- Li2Ba2Ir2O9 in P-3m1: DFT-r2SCAN net spin moment 0.4 μB/atom